Calculated properties

- zinc blende GaP: DFT-PBEsol Voigt–Reuss–Hill shear modulus 53.08 GPa, modulus of elasticity (Hill average) 131.8 GPa, elastic modulus C11 134.5 GPa, elastic modulus C12 60.09 GPa, elastic modulus C44 67.34 GPa; vs measured: shear modulus = 56.5 GPa, Young's modulus = 140 GPa, C11 = 141 GPa, C12 = 62.03 GPa, C44 = 70.47 GPa (zincblende, single crystal, 300 K, n-type, 1-8e16 cm-3)
- hexagonal diamond Si (space group #194): PET-MAD-S 1.6 (machine-learned potential) Voigt–Reuss–Hill shear modulus 55.51 GPa, modulus of elasticity (Hill average) 137.4 GPa, energy per atom referenced to the R-3 structure -207.4 meV per atom; vs measured: Si (Fd-3m): shear modulus = 65.97 GPa (298 K), Young's modulus = 165 GPa
- MgZnSnO4 (magnesium zinc tin oxide) (space group #74): SevenNet-0 (machine-learned potential) Voigt–Reuss–Hill shear modulus 48.80 GPa, modulus of elasticity (Hill average) 130.6 GPa
- C3Si7 (space group #44): SevenNet-0 (machine-learned potential) Voigt–Reuss–Hill shear modulus 54.51 GPa, modulus of elasticity (Hill average) 144.1 GPa
- MnVP2 (space group P-3m1): PET-OMat-S (machine-learned potential) Voigt–Reuss–Hill shear modulus 91.35 GPa, modulus of elasticity (Hill average) 226.0 GPa, elastic modulus C11 187.3 GPa, elastic modulus C12 70.16 GPa, elastic modulus C13 157.9 GPa, elastic modulus C33 329.4 GPa
- ordered CdS0.4Se0.4Te0.2 (space group #107): PET-MAD-S 1.6 (machine-learned potential) Voigt–Reuss–Hill shear modulus 26.32 GPa, modulus of elasticity (Hill average) 68.48 GPa, elastic modulus C11 101.8 GPa, elastic modulus C12 42.59 GPa, elastic modulus C13 41.67 GPa, elastic modulus C33 69.51 GPa
- Ba2CaWO6 (barium calcium tungsten oxide) (space group #87): DFT-PBE Voigt–Reuss–Hill shear modulus 21.22 GPa, modulus of elasticity (Hill average) 59.86 GPa, elastic modulus C11 181.9 GPa, elastic modulus C12 74.41 GPa, elastic modulus C13 68.70 GPa
- NaCl-type LaP: DFT-PBE Voigt–Reuss–Hill shear modulus 44.74 GPa, modulus of elasticity (Hill average) 111.4 GPa, elastic modulus C11 162.9 GPa, elastic modulus C12 27.50 GPa, elastic modulus C44 33.70 GPa